Compound; System; Method; Remark; Result
gaseous Ir(EtCp)(C2H4)2; name: (ethylcyclopentadienyl)bis(ethylene)iridium; ωB97X-D3(BJ); -; "Hirshfeld charge on Ir 0.20 e; Hirshfeld charge on the EtCp ligand 0.04 e; Hirshfeld charge on each ethylene ligand -0.12 e"
gaseous Ir(thd)⁻; doublet, anion of: (2,2,6,6-tetramethyl-3,5-heptanedionato)iridium; ωB97X-D3(BJ); a ground state's spin is unsure; "Hirshfeld charge on Ir -0.44 e; Hirshfeld charge on the 2,2,6,6-tetramethyl-3,5-heptanedionato ligand -0.55 e; Hirshfeld spin population on the Ir atom 0.95; Hirshfeld spin population on the 2,2,6,6-tetramethyl-3,5-heptanedionato ligand 0.05"